Computed values

Compound; Space group; System; Functional; Remark; Result
Ag; #139; -; LDA; -; "density of states within about 0.2 eV of the Fermi level 0.270 states/eV per atom; mean Fermi velocity 13.99 10⁵ m/s"
BiS2Y2; #139; -; PBEsol; without LO-TO splitting; highest zone-center phonon 341 cm-1
AlGa3N3P; #160; (0001) plane strained biaxially by -0.5%; evGW@r2SCAN; -; theoretical smallest direct gap 1.128 eV
Co5Ni7; #65; -; PBEsol; -; bulk modulus 237 GPa
N3Zr4; #160; (0001) plane strained biaxially by +0.8%; LDA; -; volume 13.4 Å³/atom
Pt2Se3Te3W; #8; at 4 GPa; rev-vdW-DF2; -; density of states within about 0.2 eV of the Fermi level 0.628 states/eV per atom
Al3AsInSb3; #156; -; SCAN; -; theoretical band gap 0.50 eV
Ag2CrGaO4; #12; -; vdW-DF2; -; magnetic moment 0.00 μB/atom
Hf2Mn2N; #65; -; HSE06; doubtful; formation energy -0.58 eV/atom
C6H3I2NSe3; #2; +3% uniaxial strain parallel to [010]; optPBE-vdW; -; theoretical smallest direct gap 0.505 eV
C6H10Te6; #5; at 6 GPa; r2SCAN+D3(BJ); -; "density 4.958 g/cm³; mean distance to the nearest neighbour 1.411 Å; mean distance from the Te site to its first shell of neighbours 2.006 Å"
Mg2MnSe3; #44; moments aligned ↑↑↓; MS-PBEl; -; "largest spin moment on one atom 4.374 μB; energy relative to the parallel start -28.35 meV per Mn atom"